indium gallium zinc oxide in R3m, Rh$_{In}$ center, using elemental reference phases for the atomic chemical potentials by r2SCAN with HSE06 band edges (remark: not checked against measurements) → formation energy with the Fermi level at midgap 2.51 eV, stable charge state q at midgap E$_F$ 0.00 e